formula; space group; system; functional; remark; ²⁹Si a_iso [MHz]; ²⁹Si anisotropic HFCC A_aniso (A∥ = A_iso + 2A_aniso) [MHz]
4H-silicon carbide; -; defect pair of fluorine at the carbon position and scandium at the silicon position, 4H polytype, charge -1, spin 1/2, on the hexagonal site of Si and the quasi-cubic site of C, about Cs symmetry, nucleus: Si with 3 C at 1.87 to 1.94 Å, 2.84 Å from the atom with the most spin, mean of 2 alike; PBEsol on HSE06 geometries; the isotropic part lacks core polarization; -206; -22.1
diamond cubic Si; Fd-3m; Au on Si's site next to Sb on Si's site, charge 0, spin 1, about C3v symmetry, nucleus: Si with 4 Si at 2.36 Å, 5.9 Å from the atom with the most spin, mean of 6 alike; DD-PBE0 on HSE06 geometries; "the ground state is unsure; the isotropic part lacks core polarization"; -11.3; -2.23
β-silicon nitride; -; palladium at the silicon position, charge -2, spin 1, about Cs symmetry, nucleus: Si with 4 N at 1.66 to 1.75 Å, 3.19 Å from the atom with the most spin, mean of 2 alike; PBEsol on HSE06 geometries; the isotropic part lacks core polarization; 3.17; -0.73